With r²SCAN, we obtain for tetragonal ordered Hf$_{1.5}$Ti$_{0.5}$Pd (P4mm, no. 99) a density of 11.94 g/cm³, a mean distance to the nearest neighbour of 2.831 Å, a lattice constant a of 3.223 Å, a lattice constant c of 10.66 Å and a mean distance from the Ti site to its 14 nearest neighbours of 3.033 Å.
Calculations on monoclinic Na$_2$Li$_3$InO$_4$ (C2, no. 5) with r²SCAN yield a density of 3.316 g/cm³, a mean distance to the nearest neighbour of 2.036 Å, a lattice constant a of 5.026 Å, a lattice constant b of 10.23 Å, a lattice constant c of 4.886 Å and a β of the conventional cell of 101.7 °.
Calculations on tetragonal Rb$_2$Mg$_2$SbBi (P4mm, no. 99) with r²SCAN yield a density of 4.348 g/cm³, a mean distance to the nearest neighbour of 3.221 Å, a lattice constant a of 4.929 Å, a lattice constant c of 8.649 Å and a mean distance from the Rb site to its 13 nearest neighbours of 3.996 Å.
Calculations on orthorhombic MgCd$_3$Te$_2$S$_2$ (Fmm2, no. 42) with HSE yield a density of 4.792 g/cm³, a mean distance to the nearest neighbour of 2.599 Å, a lattice constant a of 8.748 Å, a lattice constant b of 8.763 Å, a lattice constant c of 12.31 Å and a mean distance from Te to its 4 nearest neighbours of 2.790 Å.
Calculations on monoclinic Au$_2$CdGeSeSTe$_2$ (Cm, no. 8) with r²SCAN yield a density of 7.133 g/cm³, a mean distance to the nearest neighbour of 2.474 Å, a lattice constant a of 8.534 Å, a lattice constant b of 8.676 Å, a lattice constant c of 7.300 Å and a β of the conventional cell of 125.5 °.
With GGA-PBEsol, we obtain for PbO (P63/mmc) a density of 10.62 g/cm³, a mean distance to the nearest neighbour of 2.601 Å, a lattice constant a of 3.540 Å, a lattice constant c of 6.433 Å and a mean distance from the O site to its 6 nearest neighbours of 2.601 Å. In the lab, PbO (phase not stated) shows a density of 9.5 g/cm³ (293 K).
Calculations on monoclinic Ta$_3$Mo$_2$WB$_6$ (C2, no. 5) with r²SCAN yield a density of 12.65 g/cm³, a mean distance to the nearest neighbour of 2.111 Å, a lattice constant a of 7.022 Å, a lattice constant b of 8.552 Å, a lattice constant c of 4.486 Å and a β of the conventional cell of 106.6 °.
Calculations on monoclinic Au$_2$Ga$_2$P$_2$SbAs (P2, no. 3) with r²SCAN yield a density of 7.190 g/cm³, a mean distance to the nearest neighbour of 2.399 Å, a lattice constant a of 5.491 Å, a lattice constant b of 6.019 Å, a lattice constant c of 5.537 Å and a β of the conventional cell of 91.48 °.
With r²SCAN, we obtain for rhombohedral In$_5$B$_2$Sb$_3$As$_4$ (R3m, no. 160) a density of 5.600 g/cm³, a mean distance to the nearest neighbour of 2.494 Å, a lattice constant a of 4.202 Å, a lattice constant c of 73.35 Å and a mean distance from the B site to its 4 nearest neighbours of 2.421 Å.
Calculations on Mg2CdO3 (I4/mmm) with GGA-PBEsol yield a density of 5.315 g/cm³, a mean distance to the nearest neighbour of 2.109 Å, a lattice constant a of 3.146 Å, a lattice constant c of 13.20 Å and a mean distance from the Cd site to its 6 nearest neighbours of 2.252 Å.
Calculations on orthorhombic TiNb$_2$B$_4$ (Immm, no. 71) with r²SCAN yield a density of 6.446 g/cm³, a mean distance to the nearest neighbour of 2.039 Å, a lattice constant a of 3.109 Å, a lattice constant b of 3.281 Å, a lattice constant c of 13.99 Å and a mean distance from the Nb site to its 7 nearest neighbours of 2.413 Å.
With r²SCAN, we obtain for PbHg4Se2Te3 (I-4m2) a density of 7.317 g/cm³, a mean distance to the nearest neighbour of 2.792 Å, a lattice constant a of 4.600 Å, a lattice constant c of 33.25 Å and a mean distance from the Pb site to its 4 nearest neighbours of 3.130 Å.